{"formula": "calcium palladium antimonide Ca2Pd2Sb", "sg": "Fdd2, #43", "case": "(1 1 0) surface", "xc": "DFT (r2SCAN)", "surface energy σ [J/m2]": 0.82}
{"formula": "Ca2Co2Cl", "sg": "P63/mmc", "case": "(0001) surface", "xc": "DFT (r2SCAN)", "surface energy σ [J/m2]": 0.40}
{"formula": "CaCu3Mn3RuO12", "sg": "R-3", "case": "(10-11) surface", "xc": "DFT (r2SCAN)", "surface energy σ [J/m2]": 1.34}
{"formula": "titanium niobium carbide TiNb2C", "sg": "Cmmm, #65", "case": "(0 4 1) surface", "xc": "r2SCAN+rVV10", "surface energy σ [J/m2]": 2.75}
{"formula": "KTiIO6", "sg": "P312, #149", "case": "(0001) surface", "xc": "DFT (r2SCAN)", "surface energy σ [J/m2]": 0.36}
{"formula": "calcium ferrite-type SrSc2O4", "case": "(4 1 0) surface", "xc": "DFT (r2SCAN)", "surface energy σ [J/m2]": 1.38}
{"formula": "intermetallic Ca2Au5Zn5", "sg": "Pmmm, #47", "case": "(1 2 0) surface", "xc": "DFT (r2SCAN)", "surface energy σ [J/m2]": 0.94}
{"formula": "strontium hafnium zirconium nitride Sr8Hf7ZrN16", "sg": "C2/m, #12", "case": "(1 3 -1) surface", "xc": "DFT (r2SCAN)", "surface energy σ [J/m2]": 1.01}
{"formula": "MnGa3(NO2)4(NO3)16", "sg": "P1, #1", "case": "(1 1 -1) surface", "xc": "r2SCAN+rVV10", "remark": "perhaps lowered by a distortion", "surface energy σ [J/m2]": 0.20}
{"formula": "In3SbSe2", "sg": "I4/mmm", "case": "(001) surface", "xc": "r2SCAN+rVV10", "surface energy σ [J/m2]": 0.48}
{"formula": "SbTe16Se7O56", "sg": "Cm, #8", "case": "(2 0 -1) surface", "xc": "r2SCAN+rVV10", "surface energy σ [J/m2]": 0.38}
{"formula": "B82-Zr2Al", "sg": "P63/mmc, #194", "case": "(0001) surface", "xc": "r2SCAN+rVV10", "surface energy σ [J/m2]": 2.14}
{"formula": "intermetallic Cu2ZrSn", "sg": "P63/mmc, #194", "case": "(10-13) surface", "xc": "DFT (r2SCAN)", "surface energy σ [J/m2]": 1.56}
{"formula": "zirconium titanium arsenide ZrTiAs", "sg": "I4/mmm, #139", "case": "(1 1 2) surface", "xc": "r2SCAN+rVV10", "surface energy σ [J/m2]": 1.95}
{"formula": "KTP-type KSnO(AsO4)", "case": "(1 0 0) surface", "xc": "DFT (r2SCAN)", "surface energy σ [J/m2]": 1.01}
{"formula": "antiperovskite Sc3InN", "sg": "Pm-3m", "case": "(210) surface", "xc": "DFT (r2SCAN)", "surface energy σ [J/m2]": 1.85}